Calculated properties

Crystal & Space group & Method & Mean Bader basin volume V$_{Bader}$ of Nb [Å^3] & Mean Bader basin volume V$_{Bader}$ of Mn [Å^3] & Mean Bader basin volume V$_{Bader}$ of Ga [Å^3] & Mean Bader basin volume V$_{Bader}$ of C [Å^3] \\
\hline
NbMnGaC & P-3m1 & r²SCAN & 13.4 & 10.2 & 18.0 & 10.4 \\